{"formula": "Ni3In", "sg": "P63/mmc", "case": "ferromagnetic (0001) sheets with alternating magnetization", "xc": "PBEsol", "density [g/cm³]": 9.661, "mean distance to the nearest neighbour [Å]": 2.513}